H2MnO2, sheet
functional: hybrid DFT (HSE06)
ionization energy: 3.24 eV

InSbS$_{3}$, 2D sheet
functional: DFT-PBEsol
remark: doubtful
ionization energy: 6.23 eV

gallium(II) sulfide (GaS), 2D sheet
functional: hybrid DFT (HSE06)
ionization energy: 6.47 eV

BiSb$_{3}$S$_{6}$, 2D sheet, +2% in-plane uniaxial strain perpendicular to the shortest lattice vector, other dimensions fixed
functional: DFT (LDA)
remark: doubtful
ionization energy: 5.33 eV

Zr$_{2}$SSe$_{3}$, 2D sheet
functional: DFT (LDA)
ionization energy: 5.79 eV

GeInSbTe$_{4}$, 2D sheet
functional: DFT (r2SCAN)
remark: doubtful
ionization energy: 5.50 eV

Sb$_{3}$GaSe$_{4}$Te$_{2}$, 2D sheet, both in-plane lattice constants changed by +6%
functional: RPBE+D3
remark: doubtful
ionization energy: 4.76 eV

gold(I) bromide (AuBr), 2D sheet, uniaxially strained in-plane by +6%, normal to a shortest lattice vector
functional: DFT-PBEsol
ionization energy: 5.32 eV

ZrSSe, 2D sheet, both in-plane lattice constants changed by +1%
functional: DFT (r2SCAN)
remark: doubtful
ionization energy: 6.24 eV

AlCl₃, isolated sheet
functional: DFT-PBE
ionization energy: 7.96 eV

GeSb2Te4, sheet
functional: DFT-PBEsol
remark: doubtful
ionization energy: 4.55 eV

PtSSe, 2D sheet, both in-plane lattice constants changed by +3%
functional: DFT-PBEsol
ionization energy: 5.84 eV

Al6Se5S, sheet
functional: DFT-PBEsol
ionization energy: 5.95 eV

gallium telluride (GaTe), 2D sheet, uniaxially strained in-plane by +2%, normal to a shortest lattice vector
functional: PBEsol+D3
ionization energy: 5.11 eV

V$_{2}$MoO$_{8}$, 2D sheet, +0.5% uniaxial strain along the shortest lattice vector
functional: rSCAN
remark: doubtful
ionization energy: 8.81 eV

WMoO$_{4}$, 2D sheet
functional: DFT-PBE
ionization energy: 6.51 eV

BiSbN$_{2}$F$_{2}$, 2D sheet, in the BiAsN$_{2}$F$_{2}$ lattice
functional: PBE+D3(BJ)
ionization energy: 5.89 eV

gallium selenide (GaSe), 2D sheet
functional: PBE+D3(BJ)
ionization energy: 5.86 eV

BiSbSeTe$_{2}$, 2D sheet
functional: revTPSS
remark: doubtful
ionization energy: 5.30 eV

SnSiS$_{2}$Se$_{2}$, 2D sheet
functional: RPBE
remark: doubtful
ionization energy: 5.34 eV

indium monofluoride (InF), 2D sheet
functional: DFT-PBEsol
ionization energy: 4.84 eV

InGaSe$_{2}$, 2D sheet, uniaxially strained in-plane by -0.8%, normal to a shortest lattice vector
functional: HSE06+D3(BJ)
remark: doubtful: the step to a band edge, which was taken from another method's bands, may not hold here
ionization energy: 6.36 eV

hafnium trisulfide (HfS$_{3}$), 2D sheet
functional: DFT-PBE
ionization energy: 6.13 eV

tin monoxide (SnO), 2D sheet
functional: DFT-PBEsol
ionization energy: 5.41 eV

SnSSe, 2D sheet
functional: RPBE+D3+SOC
remark: doubtful
ionization energy: 6.07 eV

WMoS$_{4}$, 2D sheet
functional: PBEsol+SOC
ionization energy: 5.69 eV

Bi$_{2}$Br$_{3}$I$_{3}$, 2D sheet, uniaxially strained in-plane by +1.2%, normal to a shortest lattice vector
functional: PW91
remark: doubtful
ionization energy: 6.82 eV

In$_{2}$GaSe$_{2}$S, 2D sheet
functional: PW91
ionization energy: 6.06 eV

GeSSe, 2D sheet, both in-plane lattice constants changed by +0.8%
functional: DFT-PBE
remark: doubtful
ionization energy: 5.90 eV

hafnium disulfide (HfS$_{2}$), 2D sheet
functional: DFT-PBE
ionization energy: 6.42 eV

LiO4I, sheet
functional: LAK
ionization energy: 9.00 eV

PtPdSe$_{2}$S$_{2}$, 2D sheet, +1.5% uniaxial strain along the shortest lattice vector
functional: HSE06@PBE
remark: doubtful
ionization energy: 6.39 eV